DFT results

HSE06 on r²SCAN+rVV10 geometries predicts that yttrium-doped Hf0.5Zr0.5O2 in the polar Pca2_1 phase, Y on 12.5% of cation sites with compensating V_O on 3.12% of O sites (film constrained in plane to the (001) net of the polar phase, biaxially strained by -2%, own lowest-energy orientation, alloy modeled by one Hf14Zr14Y4O62 SQS) (remark: not checked against measurements) has an energy relative to the polar Pca21 film of -26.8 meV per formula unit. DFT (r2SCAN) predicts that cation-codoped polar orthorhombic ZrO2 containing La (6.25% of cation sites) and Nb (6.25% of cation sites) (film constrained in plane to the (001) net of the polar phase, biaxially strained by 0%, own lowest-energy orientation, alloy modeled by one Zr28La2Nb2O64 SQS) (remark: not checked against measurements) has an energy relative to the polar Pca21 film of 0.0 meV per formula unit.